Formula, Symmetry, Functional, Volume [Å³ per atom]
Ba2 O9 Sr1 Ti3, P4/mmm, rigid-ion Morse (force field), 12.6